First-principles data

Calculations on tetragonal ordered Sn₀.₂₅Si₀.₂₅Ge₀.₅ (I4̄2d, tetragonal) with B3PW91 yield a calculated band gap of 1.12 eV. As measured, Ga0.75Al0.25N (alloy, amorphous) has an optical gap of 4.1 eV (film, from transmission cutoff near 300 nm, UV-visible transmission). With DFT (PBEsol), we obtain for trigonal ordered Ga₀.₇₅Al₀.₂₅N (P3m1, trigonal) (under biaxial strain of +2.4% in the (101̄0) plane, other dimensions fixed) a calculated band gap of 1.87 eV. Calculations on tetragonal Ge₂Si (I4̄m2, tetragonal) (-2% isotropic strain within the (110) plane) with rev-vdW-DF2 yield a calculated band gap of 0.35 eV. In experiments on MnP4 (monoclinic 8-layer (8L), C2/c), the band gap is 0.28 eV (single crystal, thermal gap, twice the resistivity activation energy, resistivity vs temperature). Calculations on MnP4 (I4/mmm) (started as Immm) with r2SCAN meta-GGA (remark: not the ground state) yield a calculated band gap of 0.00 eV. Calculations on rhombohedral MoSTe (R3m, rhombohedral) with GW (G₀W₀@PBE) yield a calculated band gap of 0.57 eV. With WC, we obtain for tetragonal Ru₃NbTi₂ (P4/mmm, tetragonal) a calculated band gap of 0.00 eV. With PBE0@PBE, we obtain for Ag3LiS2 (Ibam) (+1.5% uniaxial strain along [100]) a calculated band gap of 3.11 eV. With r2SCAN meta-GGA, we obtain for cubic Al₂IrCo (Fm3̄m, cubic) a calculated band gap of 0.00 eV.